{"formula": "Pt2AlSbO8", "sg": "#44", "xc": "DFT-r2SCAN", "enthalpy of formation [eV atom⁻¹]": -1.5}